First-principles data

Formula, Symmetry, Functional, Remark, Formation enthalpy [eV/atom], measured
ordered Zr₀.₂₅Hf₀.₇₅Si, Pmm2, DFT-PBE, -, -0.48, -
In₂GeSiO₇, Cm, DFT (r2SCAN), doubtful: it includes the strain energy of another functional's geometry, -2.18, -
MnTaC2, Amm2, PW91, doubtful: it includes the strain energy of another functional's geometry, 0.47, -
SnSi₃C₂Ge₂, Amm2, DFT-PBE, doubtful: it includes the strain energy of another functional's geometry, 0.40, -
indium(III) oxide, Pnma, DFT (r2SCAN), -, -1.65, In2O3 (Ia-3): formation enthalpy -221.3 kcal/mol (298 K)
Sn₃CoSm₂, P6/mmm, DFT-PBE, -, -0.43, -
In5Sn7, I4mm, LAK, doubtful: it includes the strain energy of another functional's geometry, 0.21, -
manganese aluminate spinel, Fd3̄m, DFT-PBE, not the ground state; doubtful: it includes the strain energy of another functional's geometry, -2.59, formation enthalpy -2104.6 kJ/mol (298 K)
Ca2CdZnS4, P4/mmm, PET-OMAD-S (machine-learned potential), -, -1.31, -
Ti₃WHfC₅, R3m, DFT-PBE, doubtful: it includes the strain energy of another functional's geometry, -0.72, -
InSc₂P₃, P6̄m2, DFT-PBEsol, -, -0.87, -
Re3Bi2S3, P-62m, DFT-PBEsol, -, 0.55, -